Computed values

Within r²SCAN, Eu$_2$O$_2$(SO$_4$) (europium oxysulfate) (I-42m) is found to have a magnetization M of 1.33 μB per atom.